Q: What does PET-OMat-S (machine-learned potential) give for LaPdCu$_{4}$ (R3m, No. 160)?
A: The enthalpy of formation is -0.28 eV atom⁻¹.

Q: What does PBE+rVV10L give for Pb$_{3}$ZrTi$_{2}$O$_{9}$ (Cmm2, No. 35) (remark: doubtful: it includes the strain energy of another functional's geometry)?
A: The enthalpy of formation is -2.45 eV atom⁻¹.

Task: estimate the DFT-PBE result for LaPb$_{2}$TaO$_{6}$ (C2/m, No. 12) (remark: doubtful: it includes the strain energy of another functional's geometry).
Answer: enthalpy of formation -2.30 eV atom⁻¹

Q: What does DFT (r2SCAN) give for SnGe$_{4}$Pb (P3m1, No. 156)?
A: The enthalpy of formation is 0.14 eV atom⁻¹.

Task: estimate the DFT-PBEsol result for La2FeAlO6 (P4/mmm).
Answer: enthalpy of formation -2.93 eV atom⁻¹

Task: estimate the PET-OMat-S (machine-learned potential) result for Sn$_{2}$CdSeTe$_{2}$ (P3m1, No. 156).
Answer: enthalpy of formation -0.34 eV atom⁻¹

Q: What does DFT-PBE give for La$_{5}$In$_{3}$ (P6$_{3}$/mcm, No. 193)?
A: The enthalpy of formation is -0.36 eV atom⁻¹.

Q: What does DFT (r2SCAN) give for Hg4S2SeTe (P3m1) (remark: doubtful: it includes the strain energy of another functional's geometry)?
A: The enthalpy of formation is -0.22 eV atom⁻¹.